First-principles data

| Crystal | System | Method | Remark | Result |
|---|---|---|---|---|
| a-SiO2/a-InGaZnO4 interface with a nearby oxygen vacancy | site with 1 Ga and 2 In neighbors in amorphous InGaZnO4, 1.3 Å away from interface 1 | HSE06 | one site in one model; a metastable level; the glass itself may hold the carrier; not converged with the cell's size; this method missed its lab check; includes rebonding | Franck–Condon (vertical) transition level from charge +1 to 0, above E_v of a-InGaZnO4 3.40 eV; lattice relaxation energy following the vertical +1 → 0 transition 1.26 eV; Franck–Condon (vertical) transition level from charge 0 to +1, above E_v of a-InGaZnO4 0.82 eV; lattice relaxation energy following the vertical 0 → +1 transition 1.32 eV; ΔQ (+1/0) 17.3 amu^½ Å |
| monoclinic hafnium dioxide | complex of an oxygen vacancy and titanium incorporated on the hafnium sublattice, charge 0, spin 1, on the O site with 3 Hf at a mean 2.08 Å, about C1 symmetry, nucleus: Hf with 6 O at 2.03 to 2.16 Å, 4.08 Å from the atom with the most spin | HSE06 | - | atomic spin population (Voronoi partitioning) 0.146 electrons; atomic s spin population ρ_s (PAW sphere) 0.002 electrons; PAW-sphere p spin population of the atom 0.004 electrons; N_d↑ − N_d↓ in the atom's PAW sphere 0.048 electrons |
| the gas-phase insertion SiCl4 + SiF2 → SiCl3SiClF2 | - | ωB97X-D3(BJ) | - | Si–Cl distance in the product (broken bond) 3.56 Å; Mayer bond index for the cleaved Si-Cl bond in the product 0.03; Si-Si distance (new bond in the product) 2.31 Å; Si-Si Mayer bond order (new bond in the product) 0.90; d(Si–Cl) of the new bond in the product 2.02 Å; MBO(Si–Cl) for the new bond in the product 1.24 |
| polar orthorhombic (Pca21) HfO2 with In on 18.8% of the cation sites and compensating vacancies on 4.69% of the O sites | stress-free, one quasi-random Hf26In6O61 cell, lowest unconstrained path found for polarization reversal in 32 formula units | r²SCAN+rVV10 | - | V/N_cation at the transition state 33.52 Å3; computed bandgap energy (at the transition state) 3.33 eV |
| a parallel bilayer of MoSe2 sliding from AbA BcB to AbA CaC stacking | at -1% biaxial strain, sites lettered from the bottom, anions in capitals | r²SCAN+rVV10 | not checked against measurements | unit-cell parameter frozen at the single-layer value for the imposed strain 3.269 Å; change in the electrostatic potential discontinuity, top-side minus bottom-side vacuum 91.1 mV; switchable 2D polarization (half the absolute change in out-of-plane dipole moment per unit area) 0.403 pC/m; energy per unit area required to separate the layers 21.40 meV/Å^2; energy barrier for interlayer sliding 14.29 meV per unit cell; area-normalised energy barrier to interlayer sliding 1.544 meV/Å^2 |
| aqueous-phase [Ni(CH3O3S)(H2O)5]+ | octahedral, triplet, ligand bound by 1 sulfuryl O; ligand, in any protonation state: methanesulfonate | ωB97M-V/SMD//B3LYP-D4 with no outer waters | - | Wiberg bond order from Ni to the ligand's sulfuryl O 0.17; lowest Ni–H2O bond order (Wiberg) 0.16; WBI_max(Ni–OH₂) 0.17 |
| a-InZnO (In:Zn = 1:3) | O atom (bonded to 1 In and 2 Zn; 3.56 Å from the defect) at interstitial H (charge -1; as H on metal; nearest metals Zn at 1.7 Å, Zn at 1.7 Å, Zn at 2.9 Å, In at 2.9 Å and Zn at 3.1 Å) | HSE06 on r²SCAN geometries | such values missed their lab check; a learned potential made the glass; usually not the lowest form at this charge | nuclear quadrupole coupling constant C_Q of ¹⁷O 3.95 MHz |
| clean Ru(0001) surface | reaction RuCpEt(CO)2 → Ru(C5H5)Et(CO)* + CO* (RuCpEt(CO)2 = dicarbonyl(cyclopentadienyl)(ethyl)ruthenium) at a full inhibitor layer of bis(dimethylamino)dimethylsilane (bound by SiMe2(NMe2)2 → SiC6H17N2* + ½ H2; 1.9 per nm²), cell footprint 1.57 nm², gas pressure set to 10 Pa | transition-state theory on r²SCAN+rVV10 | not checked against measurements; an unconfirmed saddle; the inhibitors move aside, over an unknown barrier; with estimated vibrations | log10 of the first-order pre-exponential factor for reaction of the adsorbed species in s⁻¹ at 250 °C 11.1; log10 of the rate constant from the adsorbed state in s⁻¹ at 250 °C 0.6 |